Computed values

Calculations on the point defect Ge$_{\mathrm{Si}}$ in 3C-silicon carbide in F$\bar{4}$3m, no. 216 (neutral, 1e20 defects/cm³) with r2SCAN + T-matrix and Boltzmann transport (remark: this method missed its lab check; may not be converged in the phonon mesh) yield a lattice thermal conductivity at 300 K (free paths limited by boundaries to 20 nm) of 31.2 W/(m K), a lattice thermal conductivity at 300 K (free paths limited by boundaries to 100 nm) of 70.6 W/(m K) and a lattice thermal conductivity at 300 K (free paths limited by boundaries to 1000 nm) of 125 W/(m K).
When ZrSi2 (Cmcm) is measured, the work function is 3.95 eV. With rev-vdW-DF2, we obtain for the (130) surface of ZrSi2 in Cmcm (outer planes as cut: Si/Zr/Si/Si at depths of 0.0/0.2/0.3/1.2 Å, axes: 3.7 × 14.8 × 3.7 Å) (remark: not checked against measurements) a work function of 4.4 eV.
With LAK on r2SCAN geometries, we obtain for an O atom (bonded to 1 In, 1 Ga and 1 Zn; 3.86 Å from the defect) at interstitial H (charge -1; as a hydroxyl; nearest metals In at 2.3 Å, Ga at 2.5 Å, In at 2.5 Å, Ga at 2.8 Å and Zn at 3.0 Å) in amorphous InGaZnO4 (cooled at 3 K/ps) (remark: such values missed their lab check; a learned potential made the glass; metals trap two of the electrons, and in HSE06 such forms are almost never as stable as charge +1) a quadrupole coupling C_Q of ¹⁷O of 3.84 MHz.
Calculations on Sn on Si's site next to interstitial H in α-quartz SiO2 in P3221 (charge -1, atom: Sn with 3 O at 2.04 to 2.08 Å, part of the defect) with HSE06 ΔSCF on r2SCAN geometries (remark: such values missed their lab check, which had only other elements) yield a core-level Sn 3d binding-energy shift (relative to Sn on Si's site at charge 0) of -3.05 eV.
Calculations on phosphorus at the Σ5 (001) twist grain boundary in face-centered cubic rhodium (one solute atom per 0.72 nm²) with DFT (r2SCAN) (remark: this method missed its lab check) yield a segregation energy from a substitutional site in bulk Rh (negative if bound) (most stable site) of -1.27 eV.
Calculations on the aqueous reaction HF + In(OH)2(PH2)(H2O) → PH3 + InF(OH)2(H2O) (undissociated molecules at 1 mol/L in pure water, no explicit solvent) with r2SCAN-D4/SMD//B3LYP-D4 (remark: checked against only a few measurements; the continuum hydrates HF too weakly) yield a Gibbs energy of reaction at 25 °C of -18.3 kJ/mol.
Calculations on the reaction WCl5 → WCl4* + Cl* (with one of the surface's O pulled off it and onto the W, so that the unit has no bond to the surface) on Cu2O(100) with 5.6 bridging OH per nm² (a model of copper's native oxide) (1.43 nm² cell, gas at 10 Pa) with transition-state theory on r2SCAN+rVV10 (remark: this method missed its lab check on sticking probabilities; a lower path may exist; a lower, reacted state exists; an electron probably moves on adsorption; includes a rearrangement of the surface; other bonds change too; the product can fall back, so it assumes a further step that takes 1 s) yield a log10 of the net rate per site in s⁻¹, ignoring competing reactions (150 °C) of 0.5, a log10 of the net rate per site in s⁻¹, ignoring competing reactions (250 °C) of 0.4, a log10 of the net rate per site in s⁻¹, ignoring competing reactions (350 °C) of 0.4 and a log10 of the net rate per site in s⁻¹, ignoring competing reactions (450 °C) of 0.4.
Calculations on the (C$_{\mathrm{Si}}$ + O$_{\mathrm{N}}$) complex in beta-silicon nitride (charge -2, C1 symmetry, local vibrational mode: the highest of 2 found about its light atoms, an asymmetric Si-O-Si stretch) with DFT (r2SCAN) (remark: may lie within the host's longitudinal optical band) yield a share of the mode's kinetic energy (on the defect's O) of 0.68, a share of the mode's kinetic energy (on a Si 1.59 Å from the defect's O) of 0.10, a share of the mode's kinetic energy (on a Si 1.64 Å from the defect's O) of 0.06 and an angle of the motion from the c axis (for the defect's O) of 75 degrees.